Simulation summary

We ran GGA-PBEsol on Ta5Ti2C6Si in R3m and found that its V/N is 11.5 Å3/atom.